Simulation summary

* PtSSe (space group P-3m1), 2D form, thickness 1 layer: rev-vdW-DF2 theoretical VBM–CBM gap 1.49 eV
* alpha-cristobalite silicon dioxide, C replacing O, doped with 12.5% carbon: PBEsol net μ_spin per cell 2 μ_B, maximum spin magnetic moment on a single atom 1.002 μ_B
* HfNiSi3 (space group Cmmm), (100) face, 3.9 Å thick film: MACE-MPA-0 (machine-learned potential) E_surf 1.47 J/m2
* Cd5ZnS4Se2 (space group Pmm2): r2SCAN CBM effective mass 0.14 m₀
* SrPd2As2P2 (space group Immm): r2SCAN (remark: doubtful: the cell and its end members may not have kept one structure) ΔE_mix vs. I4/mmm SrPd2P4 and I4/mmm SrPd2As4 27.47 meV atom⁻¹
* scheelite calcium tungsten oxide, Sb replacing W, doped with 25% antimony: HSE06 theoretical maximum gap around the Fermi energy 4.681 eV, theoretical E_LUMO − E_HOMO 0.096 eV, net μ_spin per cell 1 μ_B, maximum spin magnetic moment on a single atom 0.296 μ_B
* Pd5HgSe (space group P4/mmm), neutral Pd interstitial, 28-atom simulation cell: HSEsol DOS near EF (about ±0.4 eV) 0.340 states/eV per atom
* TaZn3 (space group P63/mmc): HSE06 (remark: doubtful: it includes the strain energy of another functional's geometry) formation enthalpy -0.01 eV/atom
* V3Ga2 (space group P4/mbm), (100) face, 6.5 Å thick film: r2SCAN DOS near EF (about ±0.2 eV) 0.935 states/eV per atom
* HfSnPtS6 (space group P312): LDA theoretical min. direct gap 1.272 eV
* Ag5Cu2 (space group R-3m): PET-OMat-S (machine-learned potential) volume 16.2 Å3/atom
* V3Cr (space group P4/mmm): PET-OMat-S (machine-learned potential) second-order elastic constant C44 3.66 GPa, ν_VRH 0.453